Computed values

Formula & Symmetry & Case & experiment & Functional & Remark & Result \\
\hline
WSnTeSe3 & C2/m, No. 12 & - & - & r2SCAN meta-GGA & - & formation energy -0.26 eV/atom \\
Sr3AlN3 & P63/m, No. 176 & - & - & PET-OMat-S+D3(BJ) (machine-learned potential) & - & formation energy -0.96 eV/atom \\
ordered W0.6Mo0.4 & C2/m, No. 12 & - & - & DFT (PBE) & - & lattice constant a 13.09 Å; lattice constant b 4.486 Å; lattice constant c 2.747 Å; density 15.45 g/cm³; mean distance to the nearest neighbour 2.746 Å; β of the conventional cell 97.97 ° \\
TiGeO4 & Cmmm, No. 65 & - & - & r2SCAN meta-GGA & - & electron effective mass 0.64 m_e \\
HfZr2Se6 & P-3m1, No. 164 & Bi atom occupying a Zr lattice site, 1 in 8 & - & PBE+D3(BJ) & doubtful & net spin moment of the cell 0.355 μB; largest spin moment on one atom 0.021 μB \\
4H-stannic sulfide & P63mc, No. 186 & two-dimensional crystal, 1 layer & SnS2 (P-3m1): electron affinity = 4.16 eV (single crystal, 300 K, slight surface contamination, possible band bending, XPS and IPES) & HSE06@PBE & - & electron affinity 4.94 eV \\
1T-HfS2 & P-3m1 & neutral Hf interstitial, under -3% of biaxial strain in the (0001) plane, 27-atom cell & undoped HfS2 (P-3m1): band gap = 1.96 eV (indirect) & DFT-LDA & - & theoretical widest gap near the Fermi level 0.208 eV; theoretical gap between filled and empty levels 0.000 eV \\
(11-20) ordered Si0.5Ge0.25Sn0.25 surface & P3m1, No. 156 & 4.1 Å film, hydrogen-capped & - & DFT (PBE) & - & theoretical band gap 2.72 eV \\
SnSi7GeC7 & R3m, No. 160 & - & - & MACE-MPA-0 (machine-learned potential) & - & formation energy 0.18 eV/atom \\
SnGeO4 & P2/c & - & - & B3LYP & - & theoretical widest gap near the Fermi level 3.802 eV; theoretical gap between filled and empty levels 3.802 eV \\
Li8Cd4SnPd3 & Pm-3m, No. 221 & - & - & MACE-MPA-0 (machine-learned potential) & - & bulk modulus 43 GPa \\
(1 0 0) ordered Hf0.5Zr0.5O2 surface & P21, No. 4 & 5.0 Å film & - & DFT (PBE) & - & ionization potential 7.40 eV \\